SnScY (space group No. 129); PBEsol; density of electronic states g(E) within roughly 0.4 eV on either side of the Fermi level 1.112 states/eV per atom